We ran GGA-PBEsol on Li substituting for Zn (site 3 of 5) in Ca2Zn7In (C222) (1 in 21) and found that its density of states within about 0.4 eV of the Fermi level is 0.449 states/eV per atom.
When orthorhombic Cd₃HgAs₈ (No. 21) is calculated with vdW-DF3-opt2, the density of states within about 0.4 eV of the Fermi level is 0.107 states/eV per atom.
We ran r2SCAN+rVV10 on a neutral Sb-on-V antisite in V4Co5Sb5 (I-4) (28-atom cell, from the pure elements) (remark: doubtful: it includes the strain energy of another functional's geometry) and found that its defect formation energy is 1.91 eV.
We ran WC on a neutral platinum self-interstitial (Ptᵢ) in monoclinic Y₂Pt₆P (No. 12) (supercell size: 36 atoms) and found that its density of states within about 0.4 eV of the Fermi level is 0.398 states/eV per atom.
When cubic VCr₂Mn (No. 216) is calculated with PBEsol+DMFT, the largest lasting moment of a d shell in the paramagnet is 0.479 μB and the largest instantaneous moment of a d shell is 2.151 μB.
When substitutional mercury on the aluminum site (HgAl) in tetragonal La₂Ni₄AlP₃ (No. 115) (substituted fraction x = 1/4) is calculated with r2SCAN meta-GGA, the substitution energy is 1.63 eV.
We ran HSE06 hybrid DFT on the tetragonal SmAu₂Si₂(100) surface (No. 139) (4.3 Å slab) and found that its computed band gap is 0.00 eV.
We ran HSE06 hybrid DFT on orthorhombic Cu₂SiSe₃ (No. 36) and found that its energy of formation is -0.42 eV per atom.
We ran r2SCAN meta-GGA on the monoclinic Ca₂N₂S(010) surface (No. 15) (7.7 Å slab) and found that its computed band gap is 0.00 eV.
We ran HSE06 hybrid DFT on substitutional oxygen on the nitrogen site (ON) (next to 3 Mo and 3 W) in hexagonal TaW₂MoN₄ (No. 187) (substituted fraction x = 1/16) and found that its density of states within about 0.4 eV of the Fermi level is 0.267 states/eV per atom.
We ran r2SCAN+SOC on the (100) surface of PtAg2 (P2/m) (13.8 Å film) and found that its work function is 4.76 eV.
We ran r2SCAN meta-GGA on the neutral selenium vacancy (VSe) in orthorhombic CrAsSe (No. 29) (24-atom simulation cell, with respect to the elemental phases) and found that its defect formation energy is 3.07 eV.
We ran r2SCAN+D3(BJ) on a neutral Te interstitial in Mo2S3Te (P2/m) (24-atom cell) (remark: doubtful: the cells may differ in a second way, such as a distortion that only some of them made, so their differences needn't come from the stated change) and found that its largest shift of a host atom is 1.088 Å.
When neutral antisite sulfur on the copper sublattice (SCu) in rhombohedral Cu₂Cr₃SbS₈ (No. 166) (28-atom simulation cell, with respect to the elemental phases) is calculated with MACE-MPA-0 (machine-learned potential), the defect formation energy is 2.20 eV.
We ran PET-MAD-S 1.6 (machine-learned potential) on monoclinic Cd₄SnGe₃As₈ (No. 5) and found that its bulk modulus is 59 GPa.
We ran DFT-LDA on the monoclinic Pb₄S₃Se(010) surface (No. 11) (10.5 Å slab) and found that its electron affinity is 4.06 eV.